Calculated properties

We ran r2SCAN meta-GGA on Y₂ZnGe₃ (space group Pnma) and found that its bulk modulus B is 80 GPa.

We ran HSE06 hybrid DFT on LiBiBr4 (space group C2/m) and found that its theoretical lowest direct bandgap is 3.19 eV.